{"formula": "zinc blende indium monoarsenide", "sg": "F-43m, cubic", "case": "chromium atom occupying an indium lattice site (Cr_In), charge state +1, 2 unpaired electrons, free-carrier scattering neglected, defect concentration 1 × 10²⁰ cm⁻³", "xc": "PBEsol (partly with r²SCAN force constants) + T-matrix and Boltzmann transport", "remark": "the same calculation in r2SCAN missed its lab check on dopants that give free carriers; the defect's scattering is probably a little low; leaves out scattering by the defect's spin or reorientation; the host's gap nearly or wholly closes in this functional; sensitive to a small gap between the defect's levels", "κL at 200 K [W/(m K)]": 20.3, "κL at 400 K [W/(m K)]": 10.5, "κL at 600 K [W/(m K)]": 6.81}
{"formula": "monoclinic hafnium(IV) oxide", "case": "boron atom occupying a hafnium lattice site (B_Hf), charge state +3, off-site B (interstitial–vacancy-like), free-carrier scattering neglected, defect concentration 1×10²⁰ cm⁻³, directionally averaged", "xc": "r²SCAN + T-matrix and Boltzmann transport", "remark": "this method missed its lab check on dopants that give free carriers; the defect's scattering is probably a little low; the host's anharmonic force constants fit less well than usual", "κL at 200 K [W/(m K)]": 12.4, "κL at 400 K [W/(m K)]": 7.25, "κL at 600 K [W/(m K)]": 5.31}
{"formula": "sapphire (aluminum(III) oxide)", "case": "chromium atom occupying an aluminum lattice site (Cr_Al), q = -1, S = 4/2, n_def = 1×10²⁰ cm⁻³, without phonon–carrier scattering, orientational average", "xc": "r²SCAN + T-matrix and Boltzmann transport", "remark": "this method missed its lab check on dopants that give free carriers; the defect's scattering is probably a little low; leaves out scattering by the defect's spin or reorientation", "κL at 200 K [W/(m K)]": 45.2, "κL at 400 K [W/(m K)]": 21.7, "κL at 600 K [W/(m K)]": 14.9}
{"formula": "monoclinic zirconium(IV) oxide", "case": "iron interstitial defect (Fe_i), q = +3, S = 3/2, n_def = 1×10²⁰ cm⁻³, without phonon–carrier scattering, orientational average", "xc": "HSE06 (partly with r²SCAN force constants) + T-matrix and Boltzmann transport", "remark": "the same calculation in r2SCAN missed its lab check on dopants that give free carriers; the defect's scattering is probably a little low; leaves out scattering by the defect's spin or reorientation; the host's anharmonic force constants fit less well than usual", "κL at 200 K [W/(m K)]": 12.6, "κL at 400 K [W/(m K)]": 6.87, "κL at 600 K [W/(m K)]": 4.96}
{"formula": "β-carborundum", "case": "lithium atom occupying a carbon lattice site (Li_C), Q = +1 e, N_unpaired = 2, Li shifted off the lattice site (quasi-interstitial with adjacent vacancy), free-carrier scattering omitted, N_defect = 1 x 10^20 cm^-3", "xc": "HSE06 (partly with r²SCAN force constants) + T-matrix and Boltzmann transport", "remark": "the same calculation in r2SCAN missed its lab check on dopants that give free carriers; the defect's scattering is probably a little low; leaves out scattering by the defect's spin or reorientation; may not be converged in the phonon mesh; from a small supercell, whose images affect the defect strongly; rough, as a distortion around the defect is nearly unstable", "κL at 200 K [W/(m K)]": 91.4, "κL at 400 K [W/(m K)]": 83.1, "κL at 600 K [W/(m K)]": 70.0}
{"formula": "rutile tin(IV) oxide", "case": "beryllium atom occupying a tin lattice site (Be_Sn), off-centre Be configuration, q = -2, n_def = 1 × 10^20 cm^-3, phonon–electron scattering omitted, directional avg.", "xc": "r²SCAN + T-matrix and Boltzmann transport", "remark": "this method missed its lab check on dopants that give free carriers; the defect's scattering is probably a little low", "κL at 200 K [W/(m K)]": 38.5, "κL at 400 K [W/(m K)]": 21.9, "κL at 600 K [W/(m K)]": 15.6}
{"formula": "hexagonal indium mononitride", "case": "molybdenum atom occupying an indium lattice site (Mo_In), defects of charge +3 at 1×10²⁰ cm⁻³, no scattering by free electrons or holes, mean over crystal directions", "xc": "HSE06 (partly with r²SCAN force constants) + T-matrix and Boltzmann transport", "remark": "the same calculation in r2SCAN missed its lab check on dopants that give free carriers; the defect's scattering is probably a little low; the change in the bonds probably reaches beyond the atoms calculated; from a small supercell, whose images affect the defect strongly", "κL at 200 K [W/(m K)]": 80.8, "κL at 400 K [W/(m K)]": 43.9, "κL at 600 K [W/(m K)]": 31.2}
{"formula": "bixbyite diindium trioxide", "case": "beryllium atom occupying an indium lattice site (Be_In), In site symmetry C2, defect charge +3, Be off-site, excl. free-carrier scattering, N_def = 1e20 cm^-3", "xc": "r²SCAN + T-matrix and Boltzmann transport", "remark": "this method missed its lab check on dopants that give free carriers; the defect's scattering is probably a little low", "κL at 200 K [W/(m K)]": 15.2, "κL at 400 K [W/(m K)]": 7.84, "κL at 600 K [W/(m K)]": 5.54}
{"formula": "IGZO", "sg": "R3m, rhombohedral", "case": "vanadium atom occupying an indium lattice site, ordered model, q = +1, 1 unpaired electron(s), no phonon–free-carrier scattering, 1×10²⁰ cm⁻³ defects, direction-averaged", "xc": "r²SCAN + T-matrix and Boltzmann transport", "remark": "this method missed its lab check on dopants that give free carriers; the defect's scattering is probably a little low; leaves out scattering by the defect's spin or reorientation; the change in the bonds probably reaches beyond the atoms calculated; the real, disordered material conducts heat much less well", "κL at 200 K [W/(m K)]": 32.5, "κL at 400 K [W/(m K)]": 14.7, "κL at 600 K [W/(m K)]": 9.53}
{"formula": "diamond cubic elemental silicon", "case": "selenium at a substitutional site (Se_Si), electrically neutral, 1x10^20 defects/cc", "xc": "r²SCAN + T-matrix and Boltzmann transport", "remark": "this method missed its lab check; rough, as its electronic state depends on the k-points; sensitive to a small gap between the defect's levels", "κL at 200 K [W/(m K)]": 94.3, "κL at 400 K [W/(m K)]": 53.4, "κL at 600 K [W/(m K)]": 38.4}
{"formula": "monoclinic gallium sesquioxide", "case": "iridium atom occupying a gallium lattice site (Ir_Ga), Ga(oct) site, charge state 0, [defect] = 1 × 10²⁰ cm⁻³, directional average", "xc": "r²SCAN + T-matrix and Boltzmann transport", "remark": "this method missed its lab check", "κL at 200 K [W/(m K)]": 26.5, "κL at 400 K [W/(m K)]": 12.4, "κL at 600 K [W/(m K)]": 8.17}